| formula | system | functional | In–Cl distance (bond formed in the reaction) [Å] | Mayer bond order of the new In–Cl bond made by the reaction |
|---|---|---|---|---|
| post-reaction complex of the ligand exchange RhCl₃ + In(CH₃)₃ → Rh(CH₃)Cl₂ + In(CH₃)₂Cl in the gas phase | total electron spin 0 | ωB97X-D3(BJ) | 2.33 | 0.99 |